Computed values

formula; system; theory; remark; result
amorphous SiO2 with 4.1 OH per nm²; "reaction Mo(CO)6 → Mo(CO)5* + CO at a full inhibitor layer of trimethoxy(propyl)silane (bound by Si(nPr)(OMe)3 + H* → SiC5H13O2* + CH4O; 2.8 per nm²), less one molecule per cell,, 1.45 nm² cell"; HSE06-D3(BJ)//r2SCAN+rVV10; "not checked against measurements; one patch of a glass that a learned potential made; the slab has a lower form"; "transition-state energy referenced to the reactants at infinite separation 0.53 eV; reaction barrier from the adsorbed state 1.28 eV; shift of the transition-state energy by the inhibitor, inhibited less uninhibited surface, each at its best site 0.28 eV; reaction energy before product desorption, relative to the separated reactants 0.15 eV; reaction energy including product desorption, relative to the separated reactants 0.16 eV"
bare W(110); "reaction [C3H8N]* + Hf(NMe2)4 → NMe2* + [C3H8N]Hf(NMe2)3* (Hf(NMe2)4 = tetrakis(dimethylamido)hafnium) at a full inhibitor layer of trimethylamine (bound by NMe3 → C3H8N* + ½ H2; 3.4 per nm²), less one molecule per cell,, 1.48 nm² cell"; optB88-vdW//r2SCAN+rVV10; "not checked against measurements; an unconfirmed saddle"; "transition-state energy referenced to the reactants at infinite separation 0.81 eV; reaction barrier from the adsorbed state 1.82 eV"
amorphous Si3N4 with 4.3 NH2 and 4.3 NH per nm²; "reaction Mo(PhEt)2 → Mo(PhEt)* + PhEt (Mo(PhEt)2 = bis(ethylbenzene)molybdenum) at a full inhibitor layer of butanal (bound by butanal → C4H8O*; 0.9 per nm²), 1.16 nm² cell"; ωB97M-V//r2SCAN+rVV10; "not checked against measurements; from a constrained structure, not a true saddle; its edge-sharing tetrahedra may be unusually reactive; one patch of a glass that a learned potential made; the slab has a lower form"; transition-state energy referenced to the reactants at infinite separation 0.39 eV
bare ruthenium(0001); "reaction [C4H7O]* + Hf(NEtMe)4 → NEtMe* + [C4H7O]Hf(NEtMe)3* (Hf(NEtMe)4 = tetrakis(ethylmethylamido)hafnium) at a full inhibitor layer of butanal (bound by butanal → C4H7O* + ½ H2; 3.8 per nm²), less one molecule per cell,, 1.57 nm² cell"; optB88-vdW//r2SCAN+rVV10; not checked against measurements; "transition-state energy referenced to the reactants at infinite separation -0.17 eV; reaction barrier from the adsorbed state 1.19 eV; reaction energy before product desorption, relative to the separated reactants -1.48 eV"
amorphous Al2O3 with 7.2 OH per nm²; "reaction O-H* + MoO2Cl2 → O-MoO2Cl* + HCl at a full inhibitor layer of bis(dimethylamino)dimethylsilane (bound by SiMe2(NMe2)2 + H* → SiC4H12N* + C2H7N; 1.8 per nm²), less one molecule per cell,, 1.11 nm² cell"; ωB97M-V//r2SCAN+rVV10; "not checked against measurements; one patch of a glass that a learned potential made; the slab has a lower form"; "transition-state energy referenced to the reactants at infinite separation -0.59 eV; reaction barrier from the adsorbed state 0.81 eV; reaction energy before product desorption, relative to the separated reactants -1.24 eV; reaction energy including product desorption, relative to the separated reactants -0.79 eV"